* NH$_2$/NH-terminated β-Si$_3$N$_4$(0001) (6.0 NH$_2$/nm², 6.0 NH/nm²), etch step (*N)2(*NH)Si(OCH3) + HF(g) → (*N)2SiF(OCH3)···*NH2 (HF adding across the Si-N back bond (to *NH)), 1.50 nm² slab model: HSE06-D3(BJ)//r2SCAN+rVV10 with a CCSD(T) cluster correction (remark: r2SCAN+rVV10 missed its lab check on barriers) forward barrier from the adsorbed state 1.58 eV, transition-state energy relative to the separated reactants 0.89 eV, backward barrier 0.37 eV
* tetragonal barium titanium oxide (P4mm, tetragonal), In$_{Ba}$, atoms exchanged with reservoirs of the pure elements: rev-vdW-DF2 with HSE06 band edges (remark: the perfect host is probably unstable at 0 K; not checked against measurements) formation energy ΔE$_f$ with the Fermi level at the center of the bandgap 4.85 eV, stable charge state q at midgap E$_F$ 1 e
* SiO$_2$(101) surface in the α-cristobalite phase with a silanol number of 4.9 OH/nm² (single silanols), etch step (*O)3Si(CF3) + HF(g) + H2O(g) → (*O)2SiF(CF3) + *OH + H2O(g) (HF breaking the Si-O back bond, with H2O as the proton's relay), 1.63 nm² slab model: rev-vdW-DF2//r2SCAN+rVV10 (remark: r2SCAN+rVV10 missed its lab check on barriers; a lower path may exist; the product is barely a minimum; the saddle may be that of another motion) reverse barrier from the adsorbed products 0.02 eV
* low-density amorphous InGaZnO$_4$ (4.75 g/cm³), O atom (bonded to 2 In and 2 Zn; 3.58 Å from the defect) at an O vacancy holding one H (charge -1; as H on metal; the missing O was bonded to 2 In, 1 Ga and 1 Zn; nearest metals Zn at 2.1 Å, Ga at 2.2 Å, In at 2.6 Å, Ga at 3.2 Å and In at 3.2 Å): DFT-r2SCAN (remark: not checked against measurements; a learned potential made the glass; it may ionize in a larger cell; metals trap two of the electrons, and in HSE06 such forms are almost never as stable as charge +1; includes a lasting rearrangement of the glass; without the cell's charged background, about 0.2 eV higher per unit of positive charge; with the core hole its sign may differ) initial-state O 1s core-level binding energy shift relative to the O average in the defect-free film -0.12 eV, initial-state ΔBE(O 1s) vs. the same atom without the defect 0.07 eV
* polar orthorhombic (Pca21) Hf$_{0.25}$Zr$_{0.75}$O$_2$ with Sr on 3.12% of the cation sites and compensating vacancies on 1.56% of the O sites, σ = 0, single SQS configuration, Zr$_{24}$Hf$_7$SrO$_{63}$: DFT (LDA) (remark: not checked against measurements) average high-frequency dielectric constant ε$_∞$ 5.36
* monoclinic hafnium dioxide (P2$_1$/c, monoclinic), (Zr$_{Hf}$ + V$_{O}$) complex, oxygen site having 4 hafnium neighbours, mean distance 2.20 Å, excess of spin-up over spin-down worth 1 μB at charge -1 and 0 μB at charge -2: DFT-HSE06 (remark: the spin is unsure) (2-/-) level relative to the valence band maximum 5.60 eV, (2-/-) level's depth below the conduction band minimum 0.12 eV
* In-Ga-Zn oxide (amorphous, 5:1:6 metal atomic ratio), O atom (bonded to 1 In and 3 Zn; 3.05 Å from the defect) at interstitial H (charge +1; as a hydroxyl; nearest metals Zn at 2.4 Å, Zn at 2.6 Å, In at 2.7 Å, In at 2.9 Å and Zn at 3.0 Å): DFT-r2SCAN (remark: not checked against measurements; a learned potential made the glass; without the cell's charged background, about 0.2 eV higher per unit of positive charge; with the core hole its sign may differ) initial-state O 1s core-level binding energy shift relative to the O average in the defect-free film 0.01 eV, initial-state ΔBE(O 1s) vs. the same atom without the defect 0.10 eV
* gaseous MoCl5, 10 Pa in 100 Pa N$_2$: unimolecular rate theory on PBE0-D3(BJ) (remark: the same calculation in ωB97M-V missed its lab check on main-group rates) upper bound on the total one-step unimolecular decomposition rate constant, as log10(k/s⁻¹), at 100 °C -8.6, upper bound on the total one-step unimolecular decomposition rate constant, as log10(k/s⁻¹), at 200 °C -3.7, upper bound on the total one-step unimolecular decomposition rate constant, as log10(k/s⁻¹), at 300 °C -0.8, upper bound on the total one-step unimolecular decomposition rate constant, as log10(k/s⁻¹), at 400 °C 1.1, temperature at which the upper bound on the total single-step unimolecular decomposition rate constant reaches 0.01 s⁻¹ 250 °C
* a single Cu adatom on Mo(110) with Pd in a quarter of its top layer: transition-state theory on PBEsol with r2SCAN+rVV10's prefactor (remark: not checked against measurements; the added element's arrangement is assumed; the prefactor is assumed, and may be tenfold off) single-path rate of place exchange between adatom and surface atom at 25 °C 0.35 s⁻¹, single-path rate of place exchange between adatom and surface atom at 100 °C 130 s⁻¹, single-path rate of place exchange between adatom and surface atom at 250 °C 110000 s⁻¹, single-path rate of place exchange between adatom and surface atom at 400 °C 4.5e+06 s⁻¹
* V_O defect in the interface region of a-Al$_2$O$_3$ on a-SiO$_2$, layer: amorphous Al$_2$O$_3$, distance from interface 1: 5.2 Å, bonded atoms: 4 Al: DFT-HSE06 (remark: one site in one model; a nearby site is lower; a lower state of another sort isn't counted; includes a wider rearrangement of the stack; a lower structure may be missing; this method missed its lab check) +2/0 CTL referenced to the VBM of amorphous Al$_2$O$_3$ 4.27 eV, E$_C$ − E$_t$ (+2/0, a-Al$_2$O$_3$) 1.17 eV, +2/0 CTL referenced to the VBM of amorphous SiO$_2$ 4.78 eV, E$_C$ − E$_t$ (+2/0, a-SiO$_2$) 2.69 eV
* single gas-phase pair of neutral Cs and Pb atoms, vs. E$_{cm}$, classical scattering on the repulsive part of V(r), lowest state found: scalar-relativistic CCSD(T) (remark: not checked against measurements) transport cross section at 100 eV 6.58 Å², transport cross section at 300 eV 4.17 Å², transport cross section at 1000 eV 2.40 Å², transport cross section at 3000 eV 1.33 Å²
* intermediate of the gas-phase silylation RhCp(CO)2 + SiH4 → Rh(SiH3)(CO)2 + CpH, S = 0, has the new Rh–Si bond and the Rh–C bond to be cleaved, lacks the other reacting bonds: ωB97X-D3(BJ) d(H–C) for the bond formed by the reaction 2.58 Å, H-C Mayer bond order (bond formed by the reaction) 0.00
* single gas-phase pair of neutral Se and Nb atoms, lowest electronic state found, head-on collision, vs. center-of-mass energy: scalar-relativistic MP2 (remark: not checked against measurements; less sure, as one determinant describes the pair poorly) minimum internuclear distance at a collision energy of 100 eV 1.121 Å
* an isolated pair of neutral Ge and Au atoms, lowest electronic state found, relative to the separate atoms: scalar-relativistic ωB97M-V (remark: not checked against measurements) potential energy of interaction with the atoms 0.8 Å apart 527.9 eV, potential energy of interaction with the atoms 0.9 Å apart 326.1 eV, potential energy of interaction with the atoms 1 Å apart 205.1 eV, potential energy of interaction with the atoms 1.1 Å apart 128.3 eV, potential energy of interaction with the atoms 1.2 Å apart 80.04 eV, potential energy of interaction with the atoms 1.3 Å apart 49.50 eV
* amorphous indium gallium zinc oxide (In:Ga:Zn = 3:1:1 in atomic ratio) with interstitial oxygen, where, in charge state 0, a peroxide bond joins an O lying 2.08 Å from Ga and 2.11 Å from In to an O lying 2.18, 2.24 and 2.43 Å from three In atoms: DD-PBE0 (remark: a learned potential made the glass; not checked against measurements, and a related check on crystals missed; a single hole may be bound too weakly; one site in one model; a lower form of another sort isn't counted) (-/0) level's depth below the conduction band minimum 1.04 eV, (2-/-) level's depth below the conduction band minimum 1.53 eV, (-/0) level relative to the valence band maximum 2.07 eV, (2-/-) level relative to the valence band maximum 1.59 eV
* clean (-111) surface of monoclinic ZrO$_2$, ordered monolayer of the phosphonic acid C11H25O3P (R-PO(OH)2 → RPO3H* + H*, R = undecyl, H* on a surface anion): BEEF-vdW on rev-vdW-DF2 geometries (remark: not checked against measurements; a small difference, which magnifies errors; at one density or more, a proton has passed between the heads, so the equation gives their average form; at one density or more, protons moved, so the layer isn't quite the equation's product) grafting energy per additional molecule between grafting densities of 2.25 and 4.51 nm⁻² (negative = favourable) -1.4 eV
* abstraction reaction RhCl3 + H → RhCl2 + HCl in the gas phase: r2SCAN-D4//ωB97X-D3(BJ) (remark: the same calculation in ωB97M-V missed its lab check on activation energies; the saddle lies below the separated products; a ground state's spin is unsure) enthalpy of activation at 298 K relative to the separated reactants on the quartet path -204.6 kJ mol⁻¹
* OH-terminated amorphous Al$_2$O$_3$ (7.2 OH nm⁻²), reaction [C6H6N]* + MoCp2H2 → H* + [C6H6N]MoH(C5H5)2 (MoCp2H2 = bis(cyclopentadienyl)dihydridomolybdenum) at a full inhibitor layer of aniline (bound by aniline + OH* → C6H6N* + H2O; 4.5 per nm²), less one molecule per cell,, A = 1.11 nm², P = 10 Pa: transition-state theory on rev-vdW-DF2//r2SCAN+rVV10 (remark: not checked against measurements; from a constrained structure, not a true saddle; one patch of a glass that a learned potential made; the slab has a lower form; with estimated vibrations) activation energy for reaction out of the adsorbed state from the Arrhenius equation at 250 °C 2.88 eV, base-10 logarithm of the unimolecular rate constant from the adsorbed state in s⁻¹ at 250 °C -15.5, log10 of the reaction probability per impingement at T = 250 °C -28.1
* bare AlN(10-10), C atom (in C4H12NSi; bonded to 3 H and N; one of 2 alike) of reacted SiMe3(NMe2) (split into C4H12NSi (on Al and N) and CH3 (on Al)), coverage 1.08 per nm²: r2SCAN ΔSCF on r2SCAN+rVV10 geometries (remark: its lab check passed, but had no case like this; other products may be lower) C 1s XPS peak position on a binding-energy scale zeroed at the adsorbate-free surface's vacuum level and calibrated with one measured line 291.16 eV
* single gas-phase pair of neutral Ar and Xe atoms, vs. E$_{cm}$, classical scattering on the repulsive part of V(r), lowest state found: scalar-relativistic PBE0 (remark: the same calculation in r2SCAN missed its lab check on noble gases' repulsion below 80 eV) transport cross section at 100 eV 5.24 Å², transport cross section at 300 eV 2.99 Å², transport cross section at 1000 eV 1.45 Å², transport cross section at 3000 eV 0.698 Å²
* the reaction RhCl(PF3)2* + Al(CH3)2* → Al(CH3)2Cl* + Rh(PF3)2* on Rh(211): harmonic transition-state theory on r2SCAN+rVV10//rev-vdW-DF2 (remark: the same calculation in rev-vdW-DF2 missed its lab check on barriers; a bond is so stretched that an adsorbate may be little more than its pieces; the barrier may be far too high, as the path may not begin at the reactant's lowest pose; only an estimate, as no saddle converged; the slab's lower magnetic state isn't used) log10 of the site-normalized forward rate constant in s⁻¹ at unit coverages, 200 °C 1.8, log10 of the site-normalized forward rate constant in s⁻¹ at unit coverages, 300 °C 3.8, log10 of the site-normalized forward rate constant in s⁻¹ at unit coverages, 400 °C 5.1
* otherwise H-passivated Si(110) surface, reaction B(CH3)3(g) → B(CH3)2* + CH3* (dissociative adsorption) at two bonded surface atoms (bare Si and bare Si), lateral cell area of 1.25 nm²: r2SCAN+rVV10 B–Si distance for the bond formed in the reaction, in the product 2.06 Å, C–Si distance for the bond formed in the reaction, in the product 1.89 Å
* reaction TiCl4* + AlCl3* → AlCl4* + TiCl3* on the Al-terminated Al3Ti(110) surface: r2SCAN+rVV10//rev-vdW-DF2 (remark: this method puts whole depositions too far uphill; may include the slab's own magnetism) reaction energy with each species adsorbed separately 0.67 eV
* interstitial B at the coincidence interface of Al3Sc(111) with two sheets of graphene, one solute in every 0.87 nm², 3:16 surface cells coincident, 30° twist, graphene lattice strained by 1.8% and 1.8%: RPBE+D4 (remark: not checked against measurements; an idealized interface, with no sites tried inside the graphene) segregation energy at the most stable site, relative to an interstitial site in bulk Al$_3$Sc (negative = favourable) -0.76 eV